[r²SCAN+rVV10] cubic K2Sn2O3, gap: HSE06, wavelength: 589, thickness: 500: calculated Kane energy of the transition across the least direct gap = 3.78 eV
[r2SCAN] α-BiB3O6 [C2]: calculated Kane energy of the transition across the least direct gap = 1.32 eV
[r2SCAN] wolframite-type MgWO4 [P2/c], gap: HSE06, wavelength: 1000, thickness: 500: calculated Kane energy of the transition across the least direct gap = 1.17 eV
[r2SCAN] hexagonal BaSnGe3O9 [P-6c2], gap: HSE06, wavelength: 589, thickness: 500: calculated Kane energy of the transition across the least direct gap = 0.00 eV
[r2SCAN] monoclinic Ca2Sn3O8 [C2/m]: calculated Kane energy of the transition across the least direct gap = 0.00 eV
[r²SCAN+U] hexagonal FeInO3 [P63/mmc], gap: HSE06, wavelength: 589, thickness: 200: calculated Kane energy of the transition across the least direct gap = 0.00 eV
[r2SCAN] tetragonal Cu2CdGeSe4: calculated Kane energy of the transition across the least direct gap = 3.01 eV
[r2SCAN] orthorhombic NaLiTe [Pnma]: calculated Kane energy of the transition across the least direct gap = 3.70 eV
[r2SCAN] huntite-type YGa3(BO3)4: calculated Kane energy of the transition across the least direct gap = 1.80 eV
[r2SCAN] chalcopyrite MgSnP2, gap: HSE06, wavelength: 589, thickness: 500: calculated Kane energy of the transition across the least direct gap = 3.70 eV
[r2SCAN] monoclinic BiAl(BO3)2 [C2], gap: HSE06, wavelength: 589, thickness: 500: calculated Kane energy of the transition across the least direct gap = 1.50 eV
[r2SCAN] tetragonal Li4NH [I41/a]: calculated Kane energy of the transition across the least direct gap = 2.56 eV
[r2SCAN] monoclinic In2ZrSe3 [P21/m]: calculated Kane energy of the transition across the least direct gap = 0.18 eV, calculated height of the onset of absorption above the band gap = 0.67 eV
[r2SCAN] tetragonal CuGaI4 [I-4]: calculated Kane energy of the transition across the least direct gap = 2.16 eV
[r²SCAN+rVV10] InAlO3 [P63/mmc]: calculated Kane energy of the transition across the least direct gap = 3.08 eV
[r2SCAN] scheelite-type HfGeO4: calculated Kane energy of the transition across the least direct gap = 0.05 eV